Calculated properties

At the r2SCAN+U level, MnVF5 [No. 71] shows a Neel temperature of 26 K, a mean field temperature of 71 K, a Curie Weiss temperature of -26 K, a magnon bandwidth of 21 meV, a fastest magnon speed of 2.8 km/s and a slowest magnon speed of 1.2 km/s.
According to r2SCAN+rVV10, C10H14ClMnN5O5 [No. 2] has a Neel temperature of 15 K, a mean field temperature of 79 K, a Curie Weiss temperature of -79 K, a magnon bandwidth of 7.8 meV, a fastest magnon speed of 3.9 km/s and a slowest magnon speed of 0.82 km/s.
At the r2SCAN meta-GGA level, zinc-blende manganese selenide shows a Neel temperature of 94 K, a mean field temperature of 249 K, a Curie Weiss temperature of -708 K and a magnon bandwidth of 38 meV. Experimentally, it has a Néel temperature of 110 K (zincblende) and a Curie-Weiss temperature of -444 K (β, zincblende).
At the r2SCAN meta-GGA level, CsYCoS3 [No. 63] shows a Neel temperature of 61 K, a mean field temperature of 149 K, a Curie Weiss temperature of -166 K, a magnon bandwidth of 30 meV, a fastest magnon speed of 18 km/s and a slowest magnon speed of 1.1 km/s.